the gas-phase dissociative ionization e⁻ + PH2Cl → PHCl⁺ + H + 2 e⁻ | CCSD(T)//ωB97X-D3(BJ) (remark: not checked against measurements) | thermochemical threshold energy at 0 K 12.31 eV
the gas-phase dissociative electron attachment e⁻ + GeHMeCl → GeHMe + Cl⁻ | CCSD(T)//ωB97X-D3(BJ) (remark: not checked against measurements) | thermochemical threshold energy at 0 K -0.48 eV
gas-phase ion-pair formation e⁻ + Si(NMe2)(OEt) → Si(NMe2)⁺ + OEt⁻ + e⁻ | ωB97M-V//ωB97X-D3(BJ) (remark: not checked against measurements) | thermochemical threshold energy at 0 K 9.28 eV
gas-phase dissociative ionization e⁻ + Y(vinyl)Cl2 → YCl2 + C2H3⁺ + 2 e⁻ | B2GP-PLYP-D3(BJ)//ωB97X-D3(BJ) (remark: not checked against measurements) | thermochemical threshold energy at 0 K 12.04 eV
the gas-phase dissociative electron attachment e⁻ + MoO2ClI → MoOClI + O⁻ | CCSD(T)//ωB97X-D3(BJ) (remark: not checked against measurements; some of this molecule's thresholds have a large triples correction) | thermochemical threshold energy at 0 K 4.75 eV
electron-induced dipolar dissociation of gaseous SnCl2(OH)2 into Cl⁻ and SnCl(OH)2⁺ | PBE0-D3(BJ)//ωB97X-D3(BJ) (remark: not checked against measurements) | thermochemical threshold energy at 0 K 8.37 eV
gas-phase dissociative ionization e⁻ + HfCl4(thf) → HfCl4⁺ + THF + 2 e⁻, thf: tetrahydrofuran | PBE0-D3(BJ)//ωB97X-D3(BJ) (remark: not checked against measurements) | thermochemical threshold energy at 0 K 12.13 eV
electron-attachment-induced fragmentation of vapor-phase ClCN into CN⁻ and neutral Cl, parent molecule: cyanogen chloride | r2SCAN-D4//ωB97X-D3(BJ) (remark: not checked against measurements) | thermochemical threshold energy at 0 K 0.66 eV